Crystal & System & Functional & Remark & Log10 of the net rate per site in s⁻¹, ignoring competing reactions (150 °C) & Log10 of the net rate per site in s⁻¹, ignoring competing reactions (250 °C) & Log10 of the net rate per site in s⁻¹, ignoring competing reactions (350 °C) & Log10 of the net rate per site in s⁻¹, ignoring competing reactions (450 °C) \\
\hline
methylated amorphous SiO2 (a model of SiOCH), with 2.8 Si-CH3 and 1.4 OH per nm² & reaction PH3 → PH2* + H* (with the H going to the surface's O, opening one of the surface's Si-O bonds), 1.45 nm² cell, gas at 10 Pa & transition-state theory on r²SCAN+rVV10 & this method missed its lab check on sticking probabilities; a lower path may exist; one patch of a glass that a learned potential made; the product can fall back, so it assumes a further step that takes 1 s; the slab may have a lower form; with estimated vibrations & -29.6 & -26.4 & -24.3 & -22.7 \\